Computed values

Q: What does scalar-relativistic r2SCAN give for a neutral Sc atom interacting with a neutral Bi atom in vacuum (lowest electronic state found, positive if the Bi end is positive)?
A: The dipole moment (1.3 Å apart) is -2.15 D, the dipole moment (1.4 Å apart) is -2.33 D, the dipole moment (1.5 Å apart) is -2.17 D, the dipole moment (1.6 Å apart) is -1.88 D, the dipole moment (1.8 Å apart) is -2.18 D and the dipole moment (2 Å apart) is -3.65 D.

Task: estimate the PBEsol result for Al,Nb-codoped polar orthorhombic HfO$_2$ (Pca2₁) with 6.25% Al and 6.25% Nb on the cation sites (stress-free, one quasi-random Hf28Al2Nb2O64 cell, uniform polarization reversal with the polar and spacer layers swapping roles) (remark: not checked against measurements).
Answer: switching barrier 52.4 meV per formula unit, energy of the reversed state relative to the start, with the dopants left in place 9.1 meV per formula unit and spontaneous polarization (half the charge switched along c) 49.9 μC/cm²

Task: estimate the transition-state theory on optB88-vdW//r2SCAN+rVV10 result for the reaction [C5H4N]* + Mo(NtBu)2(NMe2)2 → NMe2* + [C5H4N]Mo(NtBu)2(NMe2)* (Mo(NtBu)2(NMe2)2 = bis(tert-butylimido)bis(dimethylamido)molybdenum) at a full inhibitor layer of pyridine (bound by pyridine → C5H4N* + ½ H2; 4.7 per nm²) on clean W(110) surface (1.48 nm² cell, gas at 10 Pa) (remark: not checked against measurements; from a constrained structure, not a true saddle; with estimated vibrations).
Answer: Arrhenius activation energy of the reaction from the adsorbed state (250 °C) 5.87 eV, log10 of the rate constant of the reaction from the adsorbed state in s⁻¹ (250 °C) -47.3 and log10 of the reaction probability per collision (250 °C) -58.8

Q: What does HSE06 give for interstitial molecular O$_2$ in amorphous In-Ga-Zn-O with In:Ga:Zn of 1:4:1 (at a site beside a void where it rests at charge 0 as a triplet O2 molecule, with O bonded to no metal, and O bonded to no metal, Fermi level at the conduction band minimum, against O2 gas) (remark: a learned potential made the glass; not checked against measurements, and a related check on crystals missed; without dispersion; one site in one model)?
A: The formation energy (charge 0) is 1.38 eV, the formation energy (charge -1) is 0.66 eV and the formation energy (charge -2) is -0.05 eV.

Task: estimate the r2SCAN-D4//ωB97X-D3(BJ) result for the gas-phase dissociation Mo(MeCp)(NO) → Mo(MeCp) + NO (remark: not checked against measurements; a ground state's spin is unsure).
Answer: bond dissociation energy at 0 K 3.84 eV

Task: estimate the r2SCAN result for an In atom (bonded to 6 O; 3.63 Å from the defect) at an O vacancy holding one H (charge -1; as H on metal; the missing O was bonded to 1 In, 1 Ga and 2 Zn; nearest metals Ga at 1.7 Å, Zn at 1.9 Å, In at 2.4 Å, Zn at 2.5 Å and Ga at 3.5 Å) in amorphous InGaZnO4 (cooled at 3 K/ps) (remark: such values missed their lab check, which had only other elements; a learned potential made the glass; it may ionize in a larger cell; metals trap two of the electrons, and in HSE06 such forms are almost never as stable as charge +1).
Answer: quadrupole coupling C_Q of ¹¹⁵In -162 MHz and field-gradient asymmetry η 0.80

Q: What does a mean-field microkinetic model on r2SCAN+rVV10//rev-vdW-DF2 (worse than guessing on published processes) give for thermal Mo ALD on Mo(110) (Mo(acac)3 + H$_2$O$_2$) (doses: 10 Pa for 2 s then 100 Pa for 10 s, with 5 s purges, acac: acetylacetonate) (remark: this model missed its lab check; the precursor already loosens a ligand as it lands; the model has no sink for the precursor's carbon, so any that stays limits growth; saturation is unsure, as dense layers rebuild the surface; no growth of Mo, with solid MoO2 favoured; that may be false, as this functional puts deposition too far uphill)?
A: The net Mo growth per cycle (100 °C) is 0.00 atoms/nm², the net Mo growth per cycle (200 °C) is 0.00 atoms/nm², the net Mo growth per cycle (300 °C) is 0.00 atoms/nm² and the net Mo growth per cycle (400 °C) is 0.00 atoms/nm².

Q: What does PBE0-D3(BJ)/SMD//B3LYP-D4 give for the aqueous cleavage of the Si-O bond of Si(OSiH3)3-OSiH3 (a cluster model of SiO2) by water (helped by H3PO4) (3 further explicit waters, etchant at 1 mol/L, direct path with no adduct) (remark: this method missed its lab check)?
A: The Gibbs energy barrier at 25 °C (largest rise from the reactants or any minimum reached first) is 90.5 kJ/mol and the log10 of the Eyring rate per bond in s⁻¹ (25 °C, 1 mol/L of etchant) is -3.1.

Q: What does r2SCAN+rVV10 give for the etch step HCl(g) → Cl (on 1 Zr) + H (on 1 O) (HCl splitting its H-Cl bond, starting over Zr and O) on fluorinated monoclinic ZrO2(-111), with 18.0 F per nm² (1.33 nm² cell) (remark: the surface is metastable, as it has a lower form)?
A: The highest occupied level of the slab (before the step, relative to vacuum) is -9.63 eV, the lowest unoccupied level of the slab (before the step, relative to vacuum) is -4.92 eV and the change in the cell's outward dipole (with the products adsorbed, from the surface before the step) is -0.22 e Å.

Q: What does r2SCAN give for an O atom (bonded to 2 In, 1 Ga and 1 Zn; 3.04 Å from the defect) at an O vacancy (charge 0; the missing O was bonded to 3 In and 1 Ga; nearest metals Ga at 1.6 Å, In at 1.9 Å, In at 2.4 Å, In at 2.4 Å and Ga at 3.5 Å) in amorphous In-Ga-Zn oxide (In:Ga:Zn = 2:1:2) (remark: not checked against measurements; a learned potential made the glass; with the core hole its sign may differ)?
A: The initial-state O 1s binding-energy shift (relative to its element's mean in the defect-free film) is -0.07 eV and the initial-state O 1s binding-energy shift (relative to the same atom without the defect) is -0.02 eV.

Task: estimate the r2SCAN on r2SCAN+rVV10 geometries result for a surface Si atom (bonded to 3 Si, and to Si of the adsorbate; 0.2 Å above the adsorbate-free surface's top heavy atom) beside the adsorbed product of the step Si-H* + SiMe3(NMe2) → Si-SiMe3* + HNMe2 on Si(110), with one H on each top Si atom (coverage 0.80 per nm²) (remark: the product may have lower forms).
Answer: Bader charge of Si (ground state) -0.16 e and Bader charge of Si (with the core hole, counting its charge) -1.51 e

Task: estimate the r2SCAN+rVV10 on rescaled r2SCAN geometries result for the O–vacancy complex in Ag (metallic silver) in Fm$\bar{3}$m (vacancies in equilibrium, under 1 bar of O2, if no compound forms) (remark: not checked against measurements).
Answer: log10 of the solubility in O atoms per host atom (100 °C) -8.9, log10 of the solubility in O atoms per host atom (400 °C) -6.3 and log10 of the solubility in O atoms per host atom (800 °C) -5.0

Q: What does binary-encounter-Bethe (BEB) theory on Hartree-Fock orbitals with an ωB97M-V threshold give for gaseous dioxane (name: 1,4-dioxane) (remark: not checked against measurements)?
A: The electron-impact ionization rate coefficient (Maxwellian electrons, kT = 2 eV) is 1.9e-16 m³/s, the electron-impact ionization rate coefficient (Maxwellian electrons, kT = 3 eV) is 1.6e-15 m³/s, the electron-impact ionization rate coefficient (Maxwellian electrons, kT = 5 eV) is 1.2e-14 m³/s and the electron-impact ionization rate coefficient (Maxwellian electrons, kT = 10 eV) is 7.1e-14 m³/s.

Q: What does ωB97X-D3(BJ) give for gaseous SnH3(iPr)⁻ (doublet, anion of: trihydrido(isopropyl)tin) (remark: the ion is at best metastable)?
A: The zero-point energy is 2.940 eV.

Q: What does r2SCAN-D4//ωB97X-D3(BJ) give for the gas-phase ion-pair formation e⁻ + ZnMe(OiPr) → Zn(OiPr)⁻ + CH3⁺ + e⁻ (remark: not checked against measurements)?
A: The thermochemical threshold energy at 0 K is 11.52 eV.

Task: estimate the HISS result for interstitial H next to interstitial H in monoclinic HfO2 in P21/c (net spin 1 μB at charge -1 and 0 μB at charge -2, in a metastable form at charge -1) (remark: one charge is never the lowest (negative U); it has rearranged away from the named sites; the pair isn't bound at some charges; this method missed its lab check).
Answer: transition level above valence band (-1/-2) 3.42 eV and transition level below conduction band (-1/-2) 3.16 eV

Task: estimate the harmonic transition-state theory on RPBE//rev-vdW-DF2 result for the reaction Al(CH3CH(CH2)CH3)3Cl* + Ti(CH3)Cl2* → Al(CH3CH(CH2)CH3)2Cl* + Ti(CH3CH(CH2)CH3)(CH3)Cl2* on Al-terminated γ-TiAl(110) (remark: may include the slab's own magnetism).
Answer: log10 of the forward rate constant in s⁻¹ (200 °C, per site at unit coverages) -0.6, log10 of the forward rate constant in s⁻¹ (300 °C, per site at unit coverages) 1.7 and log10 of the forward rate constant in s⁻¹ (400 °C, per site at unit coverages) 3.2

Task: estimate the r2SCAN+rVV10 result for the reaction [C4H10O3P]* + MoCl5 → Cl* + [C4H10O3P]MoCl4* at a full inhibitor layer of butylphosphonic acid (bound by BuPO3H2 → PC4H10O3* + ½ H2; 5.7 per nm²), less one molecule per cell, on clean Ru(0001) surface (1.57 nm² cell) (remark: not checked against measurements; includes a rearrangement of the surface; other bonds change too; the reference layer relaxed to a lower form).
Answer: reaction energy (from the separated reactants to the adsorbed products) -3.47 eV

Q: What does transition-state theory on r2SCAN+rVV10 give for the reaction Mo(NMe2)3* + H2 → MoH(NMe2)2* + HNMe2 on amorphous SiO2 with 4.1 OH per nm², carrying the product of O-H* + Mo(NMe2)4 → O-Mo(NMe2)3* + HNMe2 (1.45 nm² cell, gas at 10 Pa) (remark: not checked against measurements; a structure isn't fully relaxed; one patch of a glass that a learned potential made; the adsorbed molecule has a nearly broken bond; the slab has a lower form)?
A: The log10 of the net rate per site in s⁻¹, ignoring competing reactions (150 °C) is -7.8, the log10 of the net rate per site in s⁻¹, ignoring competing reactions (250 °C) is -5.7, the log10 of the net rate per site in s⁻¹, ignoring competing reactions (350 °C) is -4.3 and the log10 of the net rate per site in s⁻¹, ignoring competing reactions (450 °C) is -3.3.

Task: estimate the HSE06 result for the $\mathrm{Al_{i}}$ defect in anosovite-type tritantalum pentanitride.
Answer: distance from the Al atom to its nearest neighbour, N (charge +3) 2.03 Å

Q: What does rev-vdW-DF2 give for Cp adsorbed on Al-terminated θ-CuAl2(001) precovered with 10.9 Al per nm² (1.46 nm² cell) (remark: this method missed its lab check on clean surfaces)?
A: The formation energy (against CH4(g) and H2(g)) is 4.97 eV and the change in adsorption energy from the clean surface (positive if weaker) is -0.02 eV.

Q: What does harmonic transition-state theory on RPBE//rev-vdW-DF2 give for the reaction SiF* → F* + Si* on Si-terminated tetragonal WSi2(112) (remark: the surface itself rearranges)?
A: The log10 of the forward rate constant in s⁻¹ (200 °C) is 5.4, the log10 of the forward rate constant in s⁻¹ (300 °C) is 6.8, the log10 of the forward rate constant in s⁻¹ (400 °C) is 7.7 and the log10 of the backward rate constant in s⁻¹ (300 °C, per site at unit coverages) is 0.6.

Task: estimate the HSE06 ΔSCF on r2SCAN+rVV10 geometries result for an O atom (in C2H6AlO3; bonded to H, O and Al; donating an H bond to O) of the adsorbed product of the step O-AlMe2* + O3 → O-AlMe(CH2-OOOH)* (earlier: AlMe3 monomer binds at O-H and loses Me as CH4) on hydroxylated α-Al2O3(0001), with 15.3 bridging OH per nm² (coverage 0.73 per nm²) (remark: its lab check passed, but had no case like this; the product may have lower forms).
Answer: core-level O 1s binding energy (from the vacuum level of the adsorbate-free surface, calibrated to one measured line) 537.79 eV and core-level O 1s binding-energy shift (relative to the substrate's own line) 3.63 eV

Q: What does B2GP-PLYP-D3(BJ)//ωB97X-D3(BJ) give for the gas-phase ion-pair formation e⁻ + CH2NHMe → NHMe⁺ (rearranged) + CH2⁻ + e⁻ (parent molecule: methylaminomethyl radical) (remark: not checked against measurements)?
A: The thermochemical threshold energy at 0 K is 9.60 eV.